Calculations on H on O's site in a stack of monoclinic HfO2(001) between TaC(001) electrodes (1.9 Å from the terminating plane of the electrode at interface 1, local bonding 2 Hf + 1 Ta, density per area 7.5×10¹³ cm⁻²) with GGA-PBEsol (remark: one site in one model; includes another atom's leaving its site) yield a ΔN_Bader of the electrode due to the defect (positive for electrons gained) of 0.42 and an atoms-in-molecules (AIM) net charge on the hydrogen atom of -0.56 e.
Calculations on interstitial C in α-Al2O3 [R-3c] (with the pure elements as reservoirs) with HSE (remark: a lower state may be missing; not checked against measurements) yield an E_form (EF at midgap) of 8.07 eV, an energetically most favorable charge state, Fermi level halfway between VBM and CBM of 2 e, a defect formation energy at the valence band maximum (q = +4) of -6.68 eV, a defect formation energy at the valence band maximum (q = +2) of -0.04 eV, a defect formation energy at the valence band maximum (q = 0) of 9.19 eV and a defect formation energy at the valence band maximum (q = -1) of 14.06 eV.
With r²SCAN, we obtain for an In atom (bonded to 6 O at 2.09 to 2.27 Å) in non-crystalline In–Ga–Zn oxide with [In]:[Ga]:[Zn] = 2:1:1 (no defects, quench #7) (remark: such values missed their lab check, which had only other elements; a learned potential made the glass) a ¹¹⁵In quadrupolar coupling constant C_Q of -112 MHz and an asymmetry parameter η of the electric field gradient tensor of 0.52.
Calculations on an O atom (bonded to 1 In, 1 Ga and 2 Zn; to 1 In, 1 Ga and 1 Zn without the defect; 2.24 Å from the defect) at an O vacancy holding one H (charge +1; as H on metal; the missing O was bonded to 1 Ga and 2 Zn; nearest metals Ga at 1.7 Å, Zn at 1.8 Å, Zn at 2.4 Å, Zn at 3.3 Å and Zn at 3.4 Å) in reduced-density amorphous InGaZnO4 (ρ = 5.53 g cm⁻³) with HSE06 on r2SCAN geometries (remark: such values missed their lab check; a learned potential made the glass) yield a ¹⁷O QCC (C_Q) of -2.49 MHz.
Calculations on B trapped at a vacancy of Sc in Al3Sc [Pm-3m] (B next to 4 Al and 1 Sc) with r²SCAN (remark: not checked against measurements; a site further from the vacancy may bind it more) yield a ZPE-uncorrected E_bind(B_i–vacancy) with attraction taken as positive of 0.01 eV and an interstitial B–vacancy binding energy including zero-point energy (positive = attractive) of 0.03 eV.
Calculations on the elementary step CHCCHCCCHCHO* + * → CHCCHCCCHCO* + H* on Ru(10-11) with r2SCAN+rVV10//rev-vdW-DF2 (remark: not checked against measurements) yield a reaction energy at infinite separation of the adsorbed species of -0.70 eV.
Calculations on the transition state of the gas-phase reaction CoCp(CO)2 + Si(NH2)4 → Co(NHSi(NH2)3)(CO)2 + CpH (singlet path; second reactant: a molecular model of an amino group; surface modeled: silicon nitride) with ωB97X-D3(BJ) (remark: another of the model's groups binds in the highest saddle, which may lie too low) yield a length of the breaking Co–C bond of 2.75 Å, a Mayer bond order of the breaking Co–C bond of 0.23, a length of the breaking H–N bond of 1.38 Å, a Mayer bond order of the breaking H–N bond of 0.30, a d(Co–N) of the forming bond of 1.96 Å and a Mayer bond order of the developing cobalt–nitrogen bond of 0.60.
Calculations on the reaction Ta(NtBu)(NMe2)3 → Ta(NMe2)3* + NtBu* (Ta(NtBu)(NMe2)3 = (tert-butylimido)tris(dimethylamido)tantalum) on clean Mo(110) surface (1.12 nm² periodic slab model) with rev-vdW-DF2//r2SCAN+rVV10 (remark: not checked against measurements) yield a ΔEr for forming the adsorbed products from the non-interacting reactants, with the surface annealed of -4.35 eV.